First-principles data

Crystal	Space group	Method	net spin moment [μ_B/atom]
Th2SnGeTe2	Pmm2	r²SCAN	0.0